Relaxed structures from a DFT study of interstitial Ta at the 90° Shockley partial in Si (Fd-3m)

They can include metastable forms and reference structures, such as a clean host or a free molecule. Learned potentials proposed many of the starting structures, and made any amorphous part.

The defect in the dipole's cell (Si576Ta, charge +1), relaxed in r2SCAN:
577
Lattice="18.8433 -18.9121 -0.0004 21.0148 18.9121 -0.0003 0 0 15.3992" pbc="T T T"
Si 16.474 -12.98 0.032
Si 23.089 -12.992 0.044
Si 18.687 -12.196 0.034
Si 25.262 -12.158 0.039
Si 11.933 -9.848 0.026
Si 7.473 -6.657 0.046
Si 9.703 -5.789 0.043
Si 35.418 2.76 0.04
Si 30.769 3.385 0.043
Si 30.722 5.81 0.035
Si 32.962 6.663 0.035
Si 26.253 9.055 0.001
Si 28.492 9.855 0.026
Si 15.151 12.206 0.033
Si 21.751 12.212 0.031
Si 17.338 13.003 0.027
Si 23.967 12.996 0.043
Si 21.018 -16.153 0.091
Si 16.602 -15.337 0.063
Si 9.693 -3.373 0.066
Si 5.068 -2.751 0.101
Si 31.751 -2.745 0.084
Si 31.399 -0.399 0.149
Si 38.001 -0.393 0.143
Si 8.652 2.897 0.128
Si 4.35 3.567 0.097
Si 17.245 15.353 0.06
Si 23.872 15.356 0.081
Si 19.426 16.158 0.078
Si 2.492 0.402 0.175
Si 35.765 0.413 0.152
Si 4.747 -0.394 0.252
Si 9.092 0.618 0.53
Si 11.36 0.63 1.427
Si 15.739 -0.394 1.698
Si 24.632 0.406 1.739
Si 26.333 -3.668 1.845
Si 13.144 -3.473 1.825
Si 19.885 -3.542 1.839
Si 15.443 -2.74 1.825
Si 22.119 -2.739 1.837
Si 28.802 -0.899 1.782
Si 22.379 -0.389 1.782
Si 18 0.401 1.766
Si 24.93 2.747 1.844
Si 18.28 2.751 1.824
Si 11.778 2.912 1.788
Si 13.991 3.6 1.808
Si 20.517 3.554 1.84
Si 14.053 5.939 1.848
Si 21.935 -9.859 1.922
Si 15.299 -9.832 1.924
Si 28.521 -9.792 1.874
Si 17.53 -9.052 1.917
Si 24.128 -9.065 1.916
Si 30.733 -6.774 1.876
Si 17.553 -6.69 1.879
Si 24.126 -6.73 1.883
Si 26.327 -5.988 1.867
Si 13.081 -5.855 1.878
Si 19.784 -5.901 1.875
Si 28.569 -3.154 1.863
Si 27.221 3.495 1.859
Si 20.626 5.913 1.874
Si 27.327 5.875 1.896
Si 29.588 6.627 1.946
Si 16.254 6.72 1.869
Si 22.859 6.702 1.885
Si 9.689 6.803 1.865
Si 16.272 9.067 1.905
Si 22.894 9.065 1.918
Si 11.904 9.819 1.873
Si 25.128 9.844 1.931
Si 18.472 9.862 1.915
Si 17.71 -16.144 2.007
Si 19.905 -15.352 2.01
Si 13.115 -13 1.965
Si 19.79 -12.999 1.966
Si 15.343 -12.201 1.956
Si 21.985 -12.209 1.963
Si 10.813 -9.028 1.952
Si 10.825 -6.622 1.956
Si 6.317 -5.889 1.977
Si 32.888 -5.904 1.951
Si 6.245 -3.517 2.014
Si 32.794 -3.548 2.011
Si 34.981 -2.785 1.995
Si 8.466 -2.651 2.026
Si 32.557 0.314 2.029
Ta 30.192 1.055 1.996
Si 5.446 2.767 2.033
Si 32.105 2.789 1.962
Si 34.334 3.544 1.988
Si 7.574 3.661 2.041
Si 7.512 5.993 1.971
Si 29.608 9.034 1.952
Si 18.435 12.216 1.951
Si 25.105 12.215 1.963
Si 20.636 13.003 1.961
Si 20.535 15.358 2.001
Si 22.734 16.15 2.013
Si 1.425 -0.401 2.095
Si 34.765 -0.43 2.11
Si 39.035 0.41 2.08
Si 5.812 0.42 2.202
Si 8.091 -0.312 2.39
Si 12.374 -0.303 3.422
Si 14.667 0.408 3.598
Si 12.023 -2.646 3.742
Si 19.066 -0.397 3.702
Si 25.607 -0.411 3.673
Si 27.871 0.265 3.664
Si 21.317 0.41 3.717
Si 28.35 2.623 3.742
Si 14.997 2.753 3.725
Si 10.778 3.761 3.738
Si 18.635 -9.843 3.848
Si 25.222 -9.832 3.847
Si 14.167 -9.054 3.845
Si 20.848 -9.055 3.843
Si 27.42 -9.056 3.805
Si 14.191 -6.671 3.807
Si 20.866 -6.697 3.807
Si 27.413 -6.738 3.798
Si 29.64 -6.076 3.808
Si 16.446 -5.904 3.799
Si 23.078 -5.902 3.804
Si 29.653 -3.774 3.829
Si 16.542 -3.54 3.757
Si 23.164 -3.546 3.772
Si 18.802 -2.75 3.762
Si 25.381 -2.768 3.767
Si 21.594 2.761 3.768
Si 17.217 3.549 3.752
Si 23.854 3.551 3.779
Si 17.319 5.907 3.789
Si 23.962 5.913 3.809
Si 10.782 6.067 3.778
Si 13 6.746 3.777
Si 19.535 6.705 3.802
Si 26.217 6.677 3.827
Si 13 9.066 3.797
Si 19.566 9.064 3.835
Si 15.186 9.869 3.828
Si 21.782 9.852 3.848
Si 21.017 -16.155 3.944
Si 16.586 -15.344 3.932
Si 16.466 -12.986 3.892
Si 23.086 -12.996 3.895
Si 18.679 -12.202 3.886
Si 25.259 -12.164 3.891
Si 11.926 -9.859 3.872
Si 7.474 -6.658 3.896
Si 9.704 -5.79 3.893
Si 9.695 -3.374 3.915
Si 31.692 -2.686 3.914
Si 30.759 3.316 3.904
Si 4.349 3.564 3.948
Si 30.715 5.766 3.858
Si 32.951 6.647 3.886
Si 26.252 9.057 3.855
Si 28.493 9.854 3.878
Si 15.144 12.213 3.863
Si 21.751 12.211 3.882
Si 17.331 13.01 3.879
Si 23.968 12.995 3.893
Si 17.236 15.363 3.928
Si 23.872 15.355 3.932
Si 19.418 16.16 3.93
Si 5.069 -2.751 3.951
Si 37.963 -0.395 4.008
Si 2.491 0.4 4.029
Si 35.397 2.754 3.964
Si 8.653 2.897 3.978
Si 4.747 -0.395 4.102
Si 35.703 0.4 4.07
Si 30.98 -0.386 4.169
Si 9.098 0.619 4.38
Si 11.365 0.631 5.277
Si 28.937 -0.659 5.492
Si 15.738 -0.394 5.551
Si 17.997 0.401 5.622
Si 24.607 0.402 5.63
Si 11.78 2.913 5.637
Si 28.519 -9.8 5.726
Si 30.735 -6.801 5.734
Si 17.55 -6.693 5.731
Si 24.138 -6.715 5.733
Si 26.338 -5.956 5.717
Si 13.081 -5.856 5.728
Si 19.78 -5.904 5.729
Si 26.377 -3.627 5.698
Si 13.144 -3.474 5.675
Si 19.879 -3.545 5.695
Si 28.576 -2.944 5.706
Si 15.443 -2.74 5.676
Si 22.111 -2.743 5.697
Si 22.361 -0.392 5.651
Si 24.965 2.741 5.69
Si 18.278 2.751 5.677
Si 27.28 3.472 5.72
Si 13.994 3.601 5.659
Si 20.514 3.554 5.696
Si 14.054 5.94 5.698
Si 20.625 5.913 5.725
Si 27.341 5.855 5.738
Si 16.255 6.721 5.716
Si 22.859 6.702 5.738
Si 9.688 6.797 5.716
Si 16.271 9.069 5.747
Si 11.905 9.799 5.727
Si 13.096 -13.011 5.82
Si 19.79 -12.997 5.818
Si 15.323 -12.205 5.808
Si 21.986 -12.205 5.814
Si 21.938 -9.854 5.773
Si 15.293 -9.837 5.776
Si 17.524 -9.055 5.768
Si 24.132 -9.054 5.767
Si 10.815 -9.032 5.8
Si 10.825 -6.625 5.804
Si 6.318 -5.89 5.826
Si 32.882 -5.912 5.777
Si 32.795 -3.559 5.808
Si 34.957 -2.747 5.846
Si 7.511 5.989 5.822
Si 29.603 6.606 5.793
Si 29.614 9.02 5.794
Si 22.894 9.064 5.769
Si 25.127 9.845 5.783
Si 18.472 9.861 5.763
Si 18.434 12.215 5.798
Si 25.106 12.216 5.813
Si 20.635 13.003 5.81
Si 20.533 15.358 5.85
Si 17.712 -16.145 5.864
Si 19.906 -15.351 5.861
Si 6.247 -3.517 5.863
Si 8.467 -2.651 5.875
Si 1.419 -0.404 5.944
Si 39.026 0.408 5.93
Si 31.97 2.67 5.883
Si 5.446 2.765 5.883
Si 34.188 3.536 5.853
Si 7.573 3.658 5.891
Si 22.732 16.147 5.862
Si 34.544 -0.408 5.963
Si 32.225 0.325 6.046
Si 5.817 0.419 6.05
Si 8.094 -0.313 6.237
Si 12.376 -0.303 7.273
Si 27.963 0.302 7.423
Si 25.692 -0.406 7.524
Si 14.669 0.409 7.452
Si 27.413 -6.739 7.642
Si 29.633 -6.067 7.644
Si 29.634 -3.767 7.624
Si 16.542 -3.538 7.61
Si 23.176 -3.539 7.625
Si 25.393 -2.752 7.613
Si 18.8 -2.749 7.617
Si 12.023 -2.646 7.592
Si 19.063 -0.396 7.561
Si 21.313 0.411 7.583
Si 28.396 2.64 7.635
Si 14.998 2.753 7.577
Si 21.606 2.76 7.615
Si 23.873 3.548 7.626
Si 17.218 3.55 7.605
Si 10.778 3.759 7.588
Si 17.318 5.91 7.639
Si 10.782 6.064 7.629
Si 13.001 6.741 7.63
Si 16.459 -12.989 7.738
Si 23.087 -12.995 7.744
Si 18.674 -12.203 7.735
Si 25.258 -12.163 7.741
Si 11.93 -9.849 7.726
Si 18.635 -9.844 7.698
Si 25.222 -9.831 7.696
Si 20.849 -9.053 7.693
Si 27.418 -9.056 7.653
Si 14.168 -9.047 7.696
Si 7.476 -6.663 7.742
Si 14.193 -6.667 7.659
Si 20.872 -6.695 7.658
Si 16.446 -5.901 7.651
Si 23.084 -5.895 7.654
Si 9.704 -5.791 7.741
Si 30.718 5.797 7.738
Si 23.969 5.909 7.658
Si 19.536 6.704 7.654
Si 26.226 6.667 7.672
Si 32.95 6.666 7.74
Si 26.257 9.049 7.701
Si 13.002 9.06 7.653
Si 19.566 9.062 7.685
Si 21.783 9.85 7.698
Si 28.496 9.848 7.722
Si 15.186 9.868 7.67
Si 15.146 12.21 7.697
Si 21.751 12.21 7.73
Si 17.33 13.012 7.723
Si 23.968 12.992 7.743
Si 21.02 -16.155 7.792
Si 16.562 -15.348 7.773
Si 9.695 -3.374 7.764
Si 31.753 -2.866 7.787
Si 5.069 -2.753 7.799
Si 37.924 -0.393 7.838
Si 35.364 2.759 7.781
Si 8.653 2.896 7.828
Si 30.727 3.388 7.764
Si 4.35 3.565 7.797
Si 17.227 15.364 7.761
Si 23.873 15.352 7.78
Si 19.408 16.163 7.773
Si 4.752 -0.396 7.947
Si 2.5 0.401 7.869
Si 35.649 0.397 7.868
Si 31.294 -0.587 8.107
Si 9.096 0.618 8.23
Si 11.362 0.63 9.127
Si 29.077 -0.622 9.213
Si 15.741 -0.392 9.405
Si 26.425 -3.59 9.535
Si 13.144 -3.471 9.526
Si 19.887 -3.54 9.546
Si 28.642 -2.905 9.522
Si 15.443 -2.738 9.528
Si 22.121 -2.737 9.546
Si 22.398 -0.388 9.501
Si 18.002 0.403 9.481
Si 24.655 0.402 9.472
Si 24.971 2.746 9.548
Si 18.286 2.753 9.528
Si 11.778 2.912 9.488
Si 13.991 3.6 9.509
Si 20.527 3.552 9.547
Si 14.054 5.939 9.55
Si 15.296 -9.835 9.624
Si 21.946 -9.845 9.622
Si 28.519 -9.798 9.575
Si 17.527 -9.052 9.617
Si 24.142 -9.04 9.616
Si 30.733 -6.787 9.576
Si 17.554 -6.69 9.58
Si 24.158 -6.696 9.581
Si 32.908 -5.966 9.645
Si 13.082 -5.852 9.578
Si 19.785 -5.9 9.578
Si 26.363 -5.927 9.563
Si 27.271 3.482 9.559
Si 20.629 5.912 9.576
Si 27.34 5.86 9.596
Si 16.252 6.726 9.565
Si 22.865 6.696 9.59
Si 9.688 6.798 9.566
Si 16.269 9.075 9.596
Si 22.897 9.06 9.62
Si 11.902 9.81 9.575
Si 25.132 9.834 9.634
Si 18.471 9.861 9.611
Si 18.433 12.214 9.642
Si 17.707 -16.141 9.7
Si 19.903 -15.348 9.705
Si 13.1 -13.01 9.666
Si 19.793 -12.993 9.664
Si 15.325 -12.204 9.656
Si 21.989 -12.199 9.662
Si 10.814 -9.023 9.651
Si 10.825 -6.62 9.656
Si 6.318 -5.894 9.674
Si 32.849 -3.637 9.694
Si 6.246 -3.52 9.711
Si 34.984 -2.755 9.7
Si 8.466 -2.653 9.725
Si 39.034 0.412 9.743
Si 31.973 2.664 9.702
Si 5.448 2.766 9.732
Si 34.191 3.533 9.693
Si 7.575 3.659 9.74
Si 7.511 5.991 9.671
Si 29.595 6.636 9.65
Si 29.61 9.037 9.652
Si 25.107 12.209 9.663
Si 20.633 13.004 9.656
Si 20.53 15.359 9.691
Si 22.73 16.148 9.706
Si 1.423 -0.402 9.774
Si 34.626 -0.407 9.835
Si 5.815 0.419 9.899
Si 32.34 0.32 9.957
Si 8.092 -0.314 10.088
Si 12.371 -0.303 11.123
Si 28.09 0.298 11.235
Si 14.662 0.41 11.3
Si 12.021 -2.645 11.442
Si 19.084 -0.395 11.414
Si 25.78 -0.4 11.354
Si 21.347 0.408 11.436
Si 14.996 2.753 11.426
Si 10.777 3.759 11.438
Si 18.642 -9.837 11.546
Si 25.226 -9.824 11.544
Si 14.172 -9.043 11.544
Si 20.856 -9.046 11.541
Si 27.422 -9.047 11.502
Si 14.196 -6.663 11.507
Si 20.882 -6.687 11.506
Si 27.422 -6.727 11.49
Si 29.64 -6.047 11.491
Si 16.449 -5.898 11.499
Si 23.096 -5.885 11.501
Si 29.651 -3.741 11.465
Si 16.545 -3.536 11.459
Si 23.198 -3.529 11.469
Si 18.805 -2.746 11.466
Si 25.421 -2.739 11.451
Si 28.423 2.647 11.466
Si 21.614 2.759 11.473
Si 23.882 3.541 11.484
Si 17.215 3.554 11.451
Si 17.317 5.914 11.487
Si 23.973 5.905 11.514
Si 10.782 6.064 11.479
Si 12.999 6.745 11.479
Si 19.534 6.706 11.501
Si 26.231 6.658 11.531
Si 13.001 9.065 11.5
Si 19.565 9.064 11.533
Si 15.191 9.857 11.534
Si 21.782 9.852 11.545
Si 21.021 -16.153 11.636
Si 16.576 -15.339 11.619
Si 16.47 -12.981 11.584
Si 23.089 -12.992 11.593
Si 18.683 -12.196 11.583
Si 25.26 -12.158 11.589
Si 11.933 -9.842 11.574
Si 7.473 -6.657 11.597
Si 9.703 -5.79 11.593
Si 9.694 -3.374 11.615
Si 31.784 -2.878 11.635
Si 5.068 -2.753 11.647
Si 35.384 2.768 11.618
Si 30.745 3.401 11.591
Si 4.351 3.567 11.644
Si 30.727 5.808 11.578
Si 32.958 6.674 11.585
Si 26.258 9.045 11.56
Si 28.493 9.856 11.578
Si 15.158 12.194 11.574
Si 21.75 12.212 11.577
Si 17.34 13.003 11.575
Si 23.967 12.994 11.59
Si 17.244 15.352 11.614
Si 23.871 15.355 11.626
Si 19.422 16.16 11.624
Si 37.996 -0.389 11.675
Si 2.49 0.401 11.713
Si 35.764 0.419 11.696
Si 8.652 2.896 11.678
Si 4.745 -0.396 11.795
Si 31.376 -0.592 11.955
Si 9.093 0.618 12.081
Si 11.36 0.631 12.978
Si 29.169 -0.609 13.094
Si 15.736 -0.393 13.249
Si 17.994 0.404 13.318
Si 24.737 0.387 13.324
Si 11.778 2.912 13.338
Si 28.521 -9.796 13.423
Si 30.737 -6.78 13.422
Si 17.558 -6.686 13.428
Si 24.164 -6.69 13.43
Si 13.082 -5.853 13.428
Si 19.79 -5.896 13.425
Si 26.37 -5.916 13.411
Si 26.434 -3.576 13.381
Si 13.143 -3.472 13.375
Si 19.895 -3.537 13.392
Si 28.651 -2.882 13.368
Si 15.442 -2.739 13.375
Si 22.134 -2.736 13.391
Si 22.446 -0.391 13.353
Si 24.993 2.735 13.408
Si 18.277 2.754 13.373
Si 27.306 3.448 13.409
Si 13.992 3.601 13.359
Si 20.514 3.557 13.389
Si 14.053 5.94 13.399
Si 20.625 5.915 13.423
Si 16.254 6.721 13.42
Si 22.859 6.703 13.434
Si 9.689 6.8 13.415
Si 11.903 9.814 13.424
Si 17.724 -16.139 13.543
Si 13.114 -12.995 13.511
Si 19.798 -12.99 13.513
Si 15.338 -12.194 13.504
Si 21.993 -12.195 13.512
Si 15.302 -9.827 13.473
Si 21.95 -9.841 13.471
Si 10.816 -9.026 13.502
Si 17.532 -9.047 13.466
Si 24.146 -9.034 13.465
Si 10.825 -6.621 13.507
Si 6.316 -5.888 13.526
Si 32.907 -5.946 13.508
Si 34.991 -2.761 13.542
Si 32.005 2.685 13.517
Si 34.214 3.555 13.532
Si 27.354 5.841 13.457
Si 7.511 5.991 13.52
Si 29.604 6.63 13.495
Si 29.612 9.036 13.503
Si 16.272 9.069 13.457
Si 22.894 9.066 13.467
Si 25.127 9.845 13.48
Si 18.474 9.859 13.463
Si 18.438 12.211 13.497
Si 25.104 12.216 13.512
Si 20.637 13.003 13.508
Si 20.537 15.358 13.544
Si 19.915 -15.345 13.553
Si 32.837 -3.608 13.575
Si 6.244 -3.516 13.563
Si 8.464 -2.651 13.575
Si 1.433 -0.401 13.635
Si 34.741 -0.402 13.627
Si 39.05 0.414 13.607
Si 5.444 2.766 13.581
Si 7.572 3.659 13.59
Si 22.735 16.149 13.559
Si 5.808 0.418 13.748
Si 32.524 0.379 13.685
Si 8.088 -0.313 13.938
Si 12.372 -0.303 14.972
Si 14.664 0.409 15.148
Si 19.071 -0.396 15.245
Si 28.203 0.263 15.165
Si 27.425 -9.044 15.349
Si 27.424 -6.722 15.337
Si 29.647 -6.038 15.338
Si 16.448 -5.9 15.348
Si 29.666 -3.726 15.301
Si 16.544 -3.537 15.306
Si 23.196 -3.529 15.319
Si 18.803 -2.748 15.309
Si 25.424 -2.742 15.305
Si 12.021 -2.646 15.292
Si 25.814 -0.399 15.261
Si 21.326 0.41 15.255
Si 14.996 2.753 15.275
Si 21.598 2.761 15.309
Si 23.859 3.55 15.313
Si 17.215 3.55 15.302
Si 10.777 3.761 15.288
Si 17.318 5.909 15.34
Si 10.782 6.066 15.328
Si 12.999 6.747 15.328
Si 13 9.068 15.35
Si 18.642 -9.837 15.395
Si 25.228 -9.824 15.393
Si 14.172 -9.046 15.394
Si 20.856 -9.047 15.391
Si 14.194 -6.665 15.357
Si 20.88 -6.687 15.354
Si 23.095 -5.888 15.35
Si 28.416 2.642 15.392
Si 23.964 5.912 15.354
Si 19.534 6.706 15.352
Si 26.22 6.672 15.367
Si 19.566 9.064 15.386
Si 15.189 9.865 15.388
Si 21.782 9.853 15.397
